DFT results

[r2SCAN+rVV10] a bilayer of GaSe-type GaInS2 (S-Ga-In-S from the bottom) on PtSe2 sliding from AbC AbbA to AbC BccB stacking, sites lettered from the bottom, anions in capitals, strained to a common lattice (remark: not checked against measurements): lattice parameter a = 3.698 Å, biaxial lattice strain on PtSe2 = 0.30 %, biaxial strain of the GaSe-type GaInS2 (S-Ga-In-S from the bottom) layer = -0.31 %, magnitude of the electrostatic potential step across a lone GaSe-type GaInS2 layer on this lattice = 0.418 V, electrostatic potential step change (top − bottom, in vacuum) = -82.6 mV, 2D switchable OOP polarization (half the absolute change in dipole moment per area) = 0.366 pC/m
[optB86b-vdW] bilayer of α-In2Se3-type In2S3 (fourfold side up) on α-In2Se3-type In2S3 (fourfold side down) sliding from AbBcA BaCcB to AbBcA CbAaC stacking, under a normal load of 8 GPa, stacking sequence read from the bottom, uppercase = anion (remark: not checked against measurements; a layer's own planes slip at some shifts, so it may keep its form only by symmetry): lattice const. (fixed to the 1L value) = 3.882 Å, electrostatic potential step change (top − bottom, in vacuum) = -59.2 mV, 2D switchable OOP polarization (half the absolute change in dipole moment per area) = 0.262 pC/m
[DFT (LDA)] bilayer of WSiGeN4 (N-Si-N-W-N-Ge-N from the bottom) on MoSi2N4 sliding from AbBcBbA BcCaCcB to AbBcBbA CaAbAaC stacking, stacking order: bottom → top, anions: uppercase, in-plane lattices: strained to match (remark: not checked against measurements): lattice parameter a = 2.905 Å, electrostatic potential step change (top − bottom, in vacuum) = -304.6 mV, 2D switchable OOP polarization (half the absolute change in dipole moment per area) = 1.349 pC/m, sliding barrier (out of AbBcBbA CaAbAaC stacking) = 10.74 meV per unit cell, sliding barrier per area (out of AbBcBbA CaAbAaC stacking) = 1.470 meV/Å², sliding barrier (out of AbBcBbA BcCaCcB stacking) = 10.69 meV per unit cell